Relaxed structures from a DFT study of interstitial O near the interface of amorphous Al2O3 on β-Ga2O3(-201)

They can include metastable forms and reference structures, such as a clean host or a free molecule. Learned potentials proposed many of the starting structures, and made any amorphous part.

A periodic cell (Al48Ga60O163, charge -1, net moment 1 μB), relaxed in r2SCAN:
271
Lattice="10.5862 0 0 0.3246 10.5813 0 0 0 25.3893" pbc="T T T"
Al 0.469 9.925 0.02
Ga 5.979 8.68 0.118
Ga 3.695 6.646 0.224
Ga 9.894 2.24 0.349
Ga 7.831 0.145 0.409
Ga 1.716 4.215 0.468
O 3.402 4.845 0.823
O 5.468 6.93 0.763
O 7.63 9.062 1.001
O 1.004 2.648 1.085
O 6.228 4.026 1.148
O 0.425 5.499 1.061
O 8.42 6.135 1.136
O 4.777 9.955 1.083
O 9.601 0.457 1.164
O 6.668 1.446 1.242
O 3.897 1.911 1.241
O 2.621 7.689 1.267
O 10.508 8.472 1.272
O 1.856 10.419 1.301
O 8.832 3.389 1.384
Ga 6.485 5.869 2.003
Ga 4.365 3.757 2.107
Ga 8.724 8.003 2.147
Ga 2.098 1.591 2.244
Ga 1.064 7.178 2.249
Ga 3.23 9.27 2.161
Ga 5.073 0.803 2.439
Ga 7.295 2.901 2.484
Ga 9.42 4.937 2.468
Ga 10.868 10.103 2.611
O 4.969 5.307 3.127
O 7.157 7.342 3.116
O 2.78 3.206 3.167
O 9.928 6.7 3.242
O 3.319 0.367 3.281
O 5.531 2.54 3.322
O 7.698 4.655 3.326
O 2.106 6.009 3.419
O 4.322 8.159 3.366
O 1.488 8.809 3.385
O 9.294 9.416 3.421
O 6.507 10.225 3.42
O 0.652 1.058 3.49
O 8.38 1.742 3.541
O 10.558 3.909 3.557
Ga 3.812 6.486 3.968
Ga 6.022 8.518 3.961
Ga 7.831 0.081 4.099
Ga 1.687 4.348 4.104
Ga 10.04 2.251 4.161
Ga 9.783 6.871 5.126
Ga 3.208 0.485 5.173
Ga 5.435 2.644 5.22
Ga 7.591 4.803 5.185
Ga 1.366 8.938 5.236
O 4.948 0.919 5.526
O 7.166 3.091 5.624
O 3.075 9.36 5.627
O 9.308 5.191 5.7
O 0.883 7.247 5.717
O 5.913 8.662 5.819
O 7.755 0.229 5.92
O 3.7 6.571 5.868
O 8.645 8.036 5.945
O 2.112 1.689 6.012
O 9.925 2.377 6.003
O 4.27 3.806 5.996
O 1.535 4.462 5.962
O 6.431 5.939 5.981
O 10.832 10.164 6.015
Ga 6.278 10.475 6.831
Ga 8.158 2.048 6.942
Ga 4.098 8.315 6.868
Ga 10.326 4.14 6.994
Ga 4.897 5.344 7.016
Ga 1.921 6.213 6.968
Ga 7.071 7.496 6.962
Ga 9.244 9.591 6.99
Ga 0.559 1.11 7.057
Ga 2.752 3.196 7.06
O 4.639 9.951 7.643
O 6.489 1.552 7.651
O 2.53 7.777 7.934
O 7.459 9.253 7.926
O 9.307 0.793 8.017
O 0.952 2.894 8.022
O 8.752 3.587 7.991
O 3.132 5.011 8.014
O 0.361 5.666 8.008
O 5.286 7.151 7.985
O 8.099 6.426 8.219
O 10.29 8.528 8.222
O 1.619 0.049 8.275
O 3.794 2.133 8.311
O 5.924 4.265 8.272
Ga 7.597 4.762 8.828
Ga 9.785 6.861 8.802
Ga 1.404 8.959 8.796
Ga 3.387 0.4 8.852
Ga 5.522 2.518 8.877
Ga 7.246 9.502 9.786
Ga 9.11 0.961 9.883
Ga 0.784 3.057 9.88
Ga 2.994 5.184 9.882
Ga 5.152 7.365 9.863
O 5.395 9.968 10.035
O 6.521 0.804 10.057
O 0.25 1.39 10.429
O 2.474 3.513 10.445
O 4.67 5.669 10.45
O 6.868 7.764 10.418
O 8.99 9.83 10.414
O 10.247 4.301 10.64
O 3.003 0.699 10.688
O 8.173 2.32 10.696
O 5.268 2.921 10.717
O 7.482 4.974 10.697
O 1.79 6.339 10.668
O 9.657 7.022 10.672
O 3.825 8.344 10.671
O 1.197 9.11 10.657
Ga 1.297 0.332 11.631
Ga 10.037 8.79 11.633
Ga 6.538 1.733 11.697
Ga 3.518 2.45 11.666
Ga 8.724 3.789 11.715
Ga 5.673 4.612 11.706
Ga 0.255 5.8 11.694
Ga 7.864 6.707 11.672
Ga 2.352 7.855 11.714
Ga 4.475 9.964 11.667
O 4.761 1.169 12.664
O 1.985 1.842 12.7
O 4.122 3.989 12.72
O 6.316 6.127 12.722
O 8.516 8.212 12.691
O 2.814 9.637 12.709
O 10.673 10.322 12.652
O 7.5 0.505 12.812
O 6.928 3.377 12.783
O 9.116 5.465 12.797
O 0.659 7.564 12.805
O 5.656 8.967 12.805
O 9.716 2.655 12.912
O 1.284 4.732 12.903
O 3.424 6.883 13.013
Ga 9.201 0.962 13.345
Ga 0.835 3.046 13.433
Ga 7.345 9.406 13.393
Ga 2.961 5.179 13.493
Ga 5.136 7.321 13.456
Al 4.657 1.247 14.478
Al 2.762 9.775 14.466
Al 6.87 3.432 14.568
Al 9.125 5.536 14.613
Al 0.545 7.675 14.611
O 4.43 10.198 14.937
O 6.277 1.8 14.997
O 8.527 3.923 15.113
O 10.757 6.011 15.144
O 1.272 0.292 15.176
O 9.066 1.022 15.192
O 5.649 4.577 15.239
O 2.14 8.275 15.183
O 7.243 9.54 15.242
O 0.745 2.976 15.269
O 2.87 5.083 15.306
O 8.001 6.719 15.336
O 5.323 7.425 15.308
O 3.524 2.337 15.356
O 9.973 8.791 15.41
Al 6.415 6.124 15.937
Al 1.857 1.76 16.027
Al 7.291 0.708 16.107
Al 4.055 3.924 16.109
Al 9.627 2.769 16.229
Al 5.55 9.097 16.154
Al 10.485 10.394 16.176
Al 8.45 8.325 16.424
Al 1.342 5.171 16.457
Al 2.326 8.336 16.982
O 5.632 0.159 17.065
O 0.08 1.407 17.148
O 7.952 2.286 17.074
O 10.452 4.213 17.21
O 8.704 10.229 17.233
O 6.737 8.109 17.332
O 3.936 9.083 17.259
O 6.912 5.28 17.407
O 1.499 6.801 17.363
O 2.624 4.17 17.451
O 1.023 9.485 17.465
O 2.592 1.069 17.561
O 5.082 3.53 17.679
O 9.301 7.218 17.711
Al 4.081 0.17 17.918
Al 6.959 3.428 18.102
Al 1.06 0.454 18.293
Al 8.205 5.962 18.364
Al 3.794 4.122 18.734
Al 0.317 7.438 18.693
Al 7.789 0.558 18.814
Al 10.202 4.122 18.939
O 8.447 4.275 19.002
Al 6.623 8.291 19.107
O 6.618 1.929 19.177
O 10.697 5.764 19.568
O 2.106 7.928 19.626
O 4.363 0.457 19.668
O 4.164 5.571 19.665
O 7.476 6.827 19.721
O 4.92 8.352 19.707
O 7.542 9.65 19.704
O 9.146 0.702 19.881
O 0.458 2.89 19.872
O 10.3 8.601 19.926
O 1.17 0.191 19.961
O 3.482 2.948 20.016
Al 3.607 7.189 20.116
Al 5.21 2.076 20.285
Al 1.934 3.077 20.833
Al 4.415 9.723 20.795
Al 10.524 1.285 20.906
Al 1.233 9.119 20.853
Al 9.054 9.619 20.866
O 5.811 3.728 20.973
Al 5.027 5.306 21.343
Al 0.326 5.832 21.316
Al 7.987 6.505 21.391
O 1.663 4.667 21.683
O 9.238 5.245 21.835
O 4.093 6.873 21.799
O 2.92 9.439 21.77
O 8.648 8.04 21.924
O 10.602 10.25 21.917
O 5.395 1.481 21.978
O 1.576 1.831 21.966
O 0.914 7.335 22.001
O 6.409 6.242 22.073
O 5.554 9.323 22.075
O 9.497 2.215 22.23
O 8.148 10.567 22.304
Al 6.167 0.076 22.742
Al 5.612 3.14 22.772
O 4.293 4.416 22.772
Al 5.491 7.65 22.824
Al 8.895 3.739 22.895
Al 9.264 0.651 23.216
Al 2.652 4.757 23.184
O 7.2 3.703 23.492
Al 3.118 9.416 23.561
Al 1.751 1.718 23.689
Al 0.998 7.373 23.735
Al 8.638 8.279 23.679
O 6.926 7.961 23.982
O 3.072 0.534 24.104
O 2.074 3.404 24.163
O 2.215 6.14 24.213
O 9.885 7.031 24.227
O 4.283 8.167 24.182
O 1.539 8.957 24.251
O 0.247 1.024 24.354
O 5.282 2.416 24.411
O 9.776 4.144 24.388
O 9.426 9.722 24.384
O 6.22 10.5 24.495
O 8.276 1.665 24.663
Al 4.509 0.964 25.159
Al 6.833 2.875 25.155
Al 9.613 5.645 25.286

A periodic cell (Al48Ga60O163, charge +2), relaxed in r2SCAN:
271
Lattice="10.5862 0 0 0.3246 10.5813 0 0 0 25.3893" pbc="T T T"
Al 0.454 9.931 0.034
Ga 5.946 8.68 0.131
Ga 3.661 6.656 0.222
Ga 7.811 0.144 0.425
Ga 9.863 2.249 0.353
Ga 1.678 4.227 0.456
O 3.367 4.854 0.811
O 5.432 6.936 0.774
O 7.595 9.065 1.018
O 0.97 2.659 1.075
O 6.183 4.018 1.15
O 0.391 5.508 1.069
O 4.749 9.956 1.091
O 9.573 0.466 1.173
O 6.635 1.436 1.247
O 3.868 1.913 1.229
O 8.373 6.126 1.15
O 2.586 7.696 1.269
O 10.471 8.489 1.298
O 1.831 10.427 1.304
O 8.778 3.386 1.382
Ga 6.44 5.873 2.013
Ga 4.324 3.756 2.079
Ga 2.057 1.595 2.229
Ga 1.019 7.183 2.24
Ga 8.674 8.015 2.181
Ga 3.191 9.274 2.162
Ga 5.045 0.79 2.419
Ga 7.247 2.892 2.479
Ga 9.353 4.943 2.476
Ga 10.819 10.107 2.628
O 2.74 3.209 3.147
O 4.917 5.307 3.117
O 7.098 7.355 3.138
O 9.87 6.709 3.249
O 3.294 0.38 3.284
O 5.482 2.521 3.322
O 7.639 4.631 3.347
O 2.051 6.026 3.41
O 4.267 8.183 3.398
O 1.466 8.827 3.397
O 9.236 9.438 3.446
O 0.605 1.071 3.48
O 10.495 3.918 3.55
O 6.438 10.247 3.488
O 8.304 1.757 3.583
Ga 3.76 6.494 3.944
Ga 5.965 8.53 4.001
Ga 7.772 0.094 4.146
Ga 9.985 2.257 4.144
Ga 1.631 4.355 4.051
Ga 3.156 0.519 5.142
Ga 9.72 6.873 5.12
Ga 5.344 2.642 5.179
Ga 7.524 4.76 5.198
Ga 1.342 8.954 5.237
O 4.859 0.953 5.699
O 7.039 3.075 5.744
O 9.227 5.199 5.719
O 0.813 7.277 5.726
O 3.028 9.432 5.735
O 3.632 6.607 5.846
O 2.009 1.713 5.927
O 4.19 3.84 5.918
O 1.452 4.488 5.911
O 6.371 5.959 5.921
O 8.572 8.041 5.936
O 5.832 8.706 5.878
O 7.651 0.249 5.984
O 9.824 2.385 5.987
O 10.746 10.164 5.965
Ga 2.63 3.251 6.929
Ga 4.816 5.382 6.918
Ga 1.861 6.231 6.931
Ga 7.019 7.474 6.94
Ga 4.061 8.346 6.91
Ga 6.219 10.467 6.949
Ga 0.459 1.13 6.964
Ga 8.069 2.016 6.998
Ga 10.245 4.139 6.973
Ga 9.194 9.578 6.972
O 3.064 5.02 7.949
O 5.245 7.128 7.943
O 2.493 7.772 7.946
O 9.268 0.774 8.002
O 6.51 1.428 7.994
O 0.874 2.894 7.959
O 8.697 3.551 8.028
O 0.317 5.651 7.995
O 7.426 9.207 7.967
O 4.678 9.879 7.957
O 1.487 0.06 8.197
O 3.657 2.177 8.151
O 5.855 4.325 8.196
O 8.039 6.401 8.223
O 10.225 8.517 8.212
Ga 3.193 0.491 8.719
Ga 5.337 2.64 8.704
Ga 7.538 4.738 8.813
Ga 9.739 6.837 8.777
Ga 1.34 8.953 8.753
Ga 0.747 3.043 9.804
Ga 2.902 5.168 9.8
Ga 5.124 7.289 9.793
Ga 7.329 9.315 9.818
Ga 9.137 0.927 9.851
O 4.6 5.619 10.35
O 0.245 1.38 10.402
O 2.436 3.481 10.358
O 6.82 7.654 10.414
O 8.985 9.825 10.415
O 6.124 10.506 10.54
O 3.056 0.629 10.579
O 5.201 2.729 10.56
O 10.209 4.274 10.588
O 1.787 6.358 10.646
O 9.621 7.004 10.646
O 3.954 8.447 10.59
O 1.209 9.104 10.617
O 8 2.131 10.708
O 7.424 4.827 10.717
Ga 6.389 1.43 11.515
Ga 1.299 0.282 11.6
Ga 3.475 2.382 11.567
Ga 8.751 3.687 11.635
Ga 5.576 4.596 11.581
Ga 2.416 7.89 11.645
Ga 10.042 8.75 11.647
Ga 4.579 9.964 11.604
Ga 0.24 5.804 11.668
Ga 7.853 6.63 11.717
O 4.006 3.993 12.549
O 4.654 1.107 12.637
O 1.972 1.798 12.616
O 2.838 9.619 12.649
O 10.658 10.299 12.623
O 6.259 3.114 12.723
O 6.268 6.038 12.673
O 8.492 8.177 12.666
O 7.454 0.46 12.804
O 9.755 2.576 12.818
O 9.148 5.466 12.759
O 0.667 7.569 12.769
O 5.646 8.906 12.826
O 1.254 4.703 12.861
O 3.435 6.869 12.933
Ga 9.155 0.917 13.329
O 7.454 3.422 13.305
Ga 0.851 3.004 13.389
Ga 2.919 5.188 13.444
Ga 7.328 9.362 13.399
Ga 5.14 7.262 13.46
Al 4.693 1.231 14.433
Al 2.807 9.769 14.413
Al 9.22 5.571 14.578
Al 0.583 7.708 14.578
O 4.46 10.185 14.937
O 6.295 1.675 14.993
O 0.26 6.048 15.123
O 2.18 8.282 15.148
O 1.318 0.282 15.158
O 9.065 0.989 15.172
O 0.846 2.938 15.228
Al 7.139 3.261 15.191
O 8.818 3.988 15.204
O 3.597 2.339 15.331
O 2.949 5.078 15.251
O 8.041 6.694 15.324
O 5.341 7.367 15.31
O 7.276 9.465 15.261
O 5.778 4.482 15.359
O 9.996 8.792 15.415
Al 1.972 1.736 15.964
Al 6.46 6.109 15.973
Al 7.269 0.61 16.1
Al 4.126 3.92 16.105
Al 9.83 2.848 16.229
Al 5.56 9.05 16.161
Al 10.5 10.412 16.158
Al 1.452 5.221 16.446
Al 8.476 8.249 16.387
O 7.793 2.491 16.818
Al 2.345 8.363 16.943
O 5.671 0.097 17.101
O 0.055 1.422 17.153
O 10.635 4.217 17.237
O 6.761 8.055 17.334
O 3.953 9.072 17.254
O 8.707 10.298 17.273
O 2.75 4.221 17.413
O 1.561 6.825 17.364
O 2.62 1.077 17.542
O 6.955 5.29 17.46
O 1.042 9.507 17.458
O 9.348 7.214 17.711
O 5.148 3.475 17.761
Al 4.102 0.151 17.909
Al 6.992 3.457 18.151
Al 1.083 0.487 18.274
Al 8.276 5.951 18.393
Al 0.371 7.434 18.695
Al 3.841 4.121 18.756
Al 7.759 0.418 18.856
Al 10.288 4.125 18.945
O 8.532 4.232 18.963
Al 6.614 8.219 19.115
O 6.722 1.884 19.167
O 10.709 5.78 19.58
O 4.392 0.453 19.655
O 4.174 5.577 19.674
O 7.513 6.788 19.744
O 2.074 7.921 19.655
O 4.911 8.336 19.707
O 7.537 9.566 19.756
O 1.131 0.193 19.949
O 9.134 0.664 19.923
O 0.486 2.87 19.882
O 10.277 8.615 19.934
O 3.492 2.937 20.02
Al 3.589 7.184 20.13
Al 5.234 2.067 20.26
Al 4.432 9.719 20.793
Al 10.553 1.285 20.947
Al 1.957 3.073 20.854
O 5.835 3.722 20.928
Al 1.24 9.121 20.888
Al 9.029 9.569 20.956
Al 5.031 5.303 21.336
Al 0.329 5.824 21.334
Al 7.986 6.485 21.425
O 1.668 4.667 21.686
O 9.243 5.231 21.844
O 4.079 6.865 21.811
O 2.921 9.45 21.761
O 10.602 10.235 21.935
O 5.417 1.476 21.955
O 1.562 1.819 21.975
O 0.887 7.352 22.001
O 8.65 8.02 21.966
O 6.399 6.239 22.084
O 5.556 9.314 22.079
O 9.484 2.201 22.222
O 8.142 10.562 22.313
O 4.291 4.385 22.736
Al 6.156 0.07 22.753
Al 5.615 3.127 22.756
Al 5.472 7.644 22.837
Al 8.888 3.733 22.903
Al 9.252 0.645 23.245
Al 2.662 4.758 23.187
O 7.191 3.698 23.483
Al 3.1 9.418 23.565
Al 1.736 1.72 23.708
Al 0.977 7.374 23.747
Al 8.622 8.258 23.731
O 6.905 7.953 24
O 3.054 0.535 24.103
O 2.064 3.408 24.159
O 2.203 6.145 24.203
O 9.869 7.017 24.247
O 4.265 8.172 24.187
O 1.518 8.96 24.254
O 0.224 1.025 24.356
O 5.274 2.404 24.396
O 9.758 4.126 24.405
O 9.404 9.716 24.401
O 6.199 10.496 24.5
O 8.252 1.658 24.661
Al 4.485 0.965 25.155
Al 6.819 2.878 25.156
Al 9.578 5.632 25.303

A periodic cell (Al48Ga60O163, charge +1, net moment 1 μB), relaxed in HSE06:
271
Lattice="10.5862 0 0 0.3246 10.5813 0 0 0 25.3893" pbc="T T T"
Al 0.461 9.936 0.024
Ga 5.959 8.683 0.108
Ga 3.665 6.654 0.216
Ga 9.866 2.252 0.347
Ga 7.822 0.144 0.413
Ga 1.677 4.234 0.435
O 3.362 4.853 0.817
O 5.434 6.941 0.765
O 7.595 9.076 1.019
O 0.974 2.669 1.073
O 6.193 4.014 1.147
O 0.392 5.513 1.065
O 4.755 9.953 1.093
O 9.58 0.467 1.171
O 6.638 1.432 1.247
O 3.875 1.909 1.225
O 8.381 6.127 1.153
O 2.597 7.689 1.281
O 10.473 8.49 1.308
O 1.834 10.425 1.311
O 8.796 3.38 1.403
Ga 6.434 5.88 1.999
Ga 4.324 3.755 2.068
Ga 3.201 9.276 2.143
Ga 2.058 1.597 2.22
Ga 1.021 7.186 2.233
Ga 8.673 8.021 2.171
Ga 5.05 0.789 2.399
Ga 7.25 2.894 2.463
Ga 9.353 4.943 2.466
Ga 10.821 10.104 2.617
O 2.742 3.207 3.147
O 4.918 5.309 3.106
O 7.097 7.358 3.131
O 9.869 6.707 3.25
O 3.295 0.384 3.28
O 5.485 2.521 3.318
O 7.643 4.63 3.348
O 2.049 6.028 3.416
O 4.265 8.187 3.403
O 1.459 8.828 3.399
O 9.234 9.445 3.443
O 0.6 1.073 3.473
O 6.432 10.255 3.496
O 8.296 1.764 3.594
O 10.492 3.924 3.56
Ga 3.761 6.494 3.926
Ga 1.631 4.354 4.039
Ga 5.965 8.533 3.985
Ga 7.769 0.098 4.138
Ga 9.982 2.259 4.132
Ga 3.161 0.514 5.131
Ga 9.724 6.866 5.114
Ga 5.348 2.637 5.169
Ga 7.527 4.754 5.19
Ga 1.343 8.949 5.231
O 4.858 0.955 5.7
O 7.036 3.075 5.749
O 9.226 5.197 5.722
O 0.812 7.276 5.728
O 3.026 9.432 5.733
O 3.638 6.601 5.838
O 2.022 1.699 5.942
O 4.201 3.827 5.933
O 1.458 4.48 5.906
O 6.382 5.944 5.939
O 8.584 8.029 5.949
O 5.838 8.7 5.87
O 7.655 0.242 5.983
O 9.828 2.377 5.984
O 10.756 10.151 5.984
Ga 2.635 3.245 6.926
Ga 4.814 5.38 6.914
Ga 1.862 6.228 6.921
Ga 7.021 7.47 6.933
Ga 4.061 8.344 6.898
Ga 6.219 10.464 6.941
Ga 0.464 1.124 6.962
Ga 8.07 2.011 6.992
Ga 10.246 4.133 6.966
Ga 9.197 9.57 6.97
O 3.056 5.022 7.944
O 5.242 7.134 7.936
O 2.488 7.774 7.936
O 4.674 9.881 7.945
O 9.263 0.773 8.004
O 6.507 1.429 7.989
O 0.871 2.892 7.954
O 8.693 3.552 8.022
O 0.314 5.65 7.986
O 7.424 9.204 7.963
O 1.49 0.059 8.208
O 3.661 2.177 8.165
O 5.85 4.324 8.205
O 8.04 6.401 8.231
O 10.223 8.514 8.225
Ga 3.195 0.49 8.724
Ga 5.34 2.64 8.706
Ga 7.534 4.738 8.804
Ga 9.741 6.832 8.779
Ga 1.341 8.952 8.754
Ga 0.752 3.034 9.797
Ga 2.881 5.17 9.795
Ga 5.109 7.301 9.783
Ga 7.329 9.294 9.81
Ga 9.137 0.916 9.851
O 2.437 3.476 10.339
O 4.582 5.63 10.316
O 0.238 1.379 10.396
O 6.81 7.64 10.403
O 8.973 9.821 10.413
O 6.111 10.474 10.532
O 3.065 0.632 10.586
O 5.238 2.73 10.576
O 10.217 4.27 10.583
O 3.945 8.443 10.601
O 1.206 9.101 10.62
O 7.992 2.114 10.721
O 7.413 4.803 10.716
O 1.778 6.356 10.659
O 9.616 6.995 10.651
Ga 6.379 1.384 11.482
Ga 5.54 4.614 11.545
Ga 1.292 0.286 11.604
Ga 3.47 2.4 11.582
Ga 8.763 3.681 11.608
Ga 4.564 9.961 11.617
Ga 0.231 5.805 11.682
Ga 7.841 6.63 11.722
Ga 2.406 7.888 11.657
Ga 10.034 8.75 11.654
O 3.995 4.015 12.512
O 4.678 1.131 12.641
O 1.953 1.814 12.598
O 6.243 6.041 12.643
O 10.637 10.312 12.604
O 8.468 8.189 12.651
O 2.829 9.626 12.654
O 7.435 0.47 12.808
O 9.717 2.586 12.827
O 6.222 3.178 12.849
O 9.122 5.459 12.762
O 0.651 7.576 12.78
O 5.639 8.9 12.824
O 1.237 4.698 12.861
O 3.424 6.864 12.94
Ga 9.143 0.92 13.341
O 7.388 3.445 13.333
Ga 0.821 3.002 13.389
Ga 2.909 5.173 13.441
Ga 7.313 9.368 13.411
Ga 5.128 7.258 13.467
Al 2.798 9.776 14.424
Al 4.695 1.244 14.453
Al 9.21 5.57 14.591
Al 0.574 7.712 14.598
O 4.454 10.193 14.919
O 6.295 1.695 15.023
O 1.311 0.295 15.138
O 0.25 6.05 15.121
O 9.051 0.984 15.175
O 0.832 2.933 15.222
O 8.805 3.989 15.213
O 2.935 5.067 15.246
O 2.167 8.292 15.156
O 3.59 2.347 15.341
Al 7.125 3.279 15.291
O 8.036 6.699 15.325
O 5.341 7.375 15.306
O 7.264 9.469 15.263
O 5.773 4.51 15.378
O 9.982 8.796 15.421
Al 1.956 1.731 15.969
Al 6.462 6.136 16.01
Al 7.249 0.605 16.126
Al 4.121 3.931 16.13
Al 9.83 2.859 16.239
Al 5.546 9.057 16.165
Al 10.477 10.419 16.179
Al 8.475 8.249 16.406
Al 1.453 5.231 16.462
O 7.8 2.497 16.848
Al 2.324 8.379 16.962
O 5.639 0.089 17.081
O 0.054 1.432 17.144
O 10.638 4.219 17.24
O 3.941 9.074 17.245
O 6.753 8.039 17.327
O 8.693 10.307 17.279
O 2.757 4.256 17.427
O 1.534 6.841 17.358
O 1.034 9.534 17.439
O 2.605 1.074 17.539
O 6.972 5.282 17.466
O 9.339 7.207 17.715
O 5.141 3.499 17.754
Al 4.085 0.148 17.915
Al 6.982 3.446 18.19
Al 1.063 0.493 18.29
Al 8.284 5.942 18.405
Al 0.361 7.429 18.722
Al 3.85 4.129 18.768
Al 7.792 0.453 18.902
Al 10.29 4.116 18.95
O 8.537 4.229 18.973
Al 6.634 8.225 19.118
O 6.702 1.885 19.162
O 10.713 5.763 19.581
O 2.113 7.918 19.632
O 4.388 0.449 19.655
O 4.189 5.58 19.686
O 7.515 6.784 19.744
O 4.93 8.339 19.703
O 7.556 9.568 19.743
O 9.155 0.656 19.926
O 0.496 2.858 19.867
O 10.322 8.586 19.938
O 1.177 0.186 19.95
O 3.496 2.936 20.015
Al 3.612 7.187 20.138
Al 5.244 2.061 20.258
Al 1.958 3.054 20.846
Al 1.253 9.119 20.85
Al 4.436 9.717 20.791
Al 10.541 1.262 20.928
O 5.834 3.722 20.931
Al 9.087 9.572 20.911
Al 5.043 5.301 21.344
Al 0.335 5.817 21.334
Al 8.001 6.485 21.425
O 1.672 4.65 21.677
O 9.251 5.222 21.846
O 4.104 6.865 21.814
O 2.935 9.429 21.758
O 8.674 8.012 21.946
O 10.626 10.227 21.937
O 5.439 1.471 21.951
O 1.573 1.812 21.97
O 0.924 7.313 22.014
O 6.416 6.236 22.084
O 5.561 9.318 22.075
O 9.503 2.197 22.243
O 8.162 10.525 22.331
Al 6.176 0.062 22.748
Al 5.621 3.123 22.746
O 4.297 4.387 22.74
Al 5.491 7.649 22.828
Al 8.897 3.719 22.907
Al 9.271 0.638 23.226
Al 2.664 4.753 23.172
O 7.196 3.69 23.48
Al 3.109 9.412 23.553
Al 1.736 1.717 23.693
Al 0.989 7.368 23.744
Al 8.633 8.287 23.691
O 6.923 7.965 23.988
O 3.055 0.531 24.099
O 2.062 3.407 24.15
O 2.214 6.131 24.212
O 9.875 7.034 24.247
O 4.277 8.171 24.183
O 1.535 8.951 24.264
O 0.236 1.023 24.365
O 5.273 2.41 24.389
O 9.748 4.138 24.415
O 9.421 9.722 24.408
O 6.197 10.495 24.496
O 8.257 1.664 24.673
Al 4.492 0.97 25.136
Al 6.815 2.872 25.139
Al 9.58 5.651 25.296
